Simulation summary

NiRh2Bi6 (P21/c); r2SCAN; density 11.40 g/cm^3; energy relative to the most stable decomposition products 25 meV/atom; E$_{coh}$ 3.38 eV per atom; density of states at the Fermi level 0.35 per eV per atom